freestanding Hf0.5Zr0.5O2 membrane with (001) faces and 6 cation layers, derived from the polar oIII polymorph (Pca2_1), c-axis polarization, plane-by-plane Hf/Zr alternation, 1 extra Cl⁻ on the + surface and as many extra H⁺ on the − surface per 26 Å² cell
functional: LDA on r2SCAN+rVV10 geometries
remark: not checked against measurements; rough, as the bare film leaves this phase
reaction energy relative to the bare film per pair of charges added to the surfaces, with uptake of HCl (negative if favorable): -1.686 eV

freestanding HfO2 membrane with (101) faces and 8 cation layers, derived from the polar oIII polymorph (Pca2_1), c as the polar axis, uptake of 3 HF per surface in a 36 Å² cell
functional: one-shot HSE06 on r2SCAN+rVV10 orbitals and geometries
remark: not checked against measurements; includes the effect of the field from its faces' net charge; the bare film is only metastable; it may have no barrier to the lower form; only metastable
integral adsorption energy per HF, starting from the uncovered film (negative for exothermic uptake): -1.927 eV

freestanding ZrO2 membrane with (011) faces and 8 cation layers, derived from the polar oIII polymorph (Pca2_1), polar direction c, O → 2 Cl exchanges at a density of 1 per 38 Å² per surface, face signs follow the as-cut polarization
functional: PBEsol on r2SCAN+rVV10 geometries
remark: not checked against measurements; the film left that phase as it relaxed, and what it became depends on the search; the bare film is only metastable
E_sub per substitution of 2 Cl for one O on the pristine slab, using HCl and producing H2O (negative when energetically favoured): -2.392 eV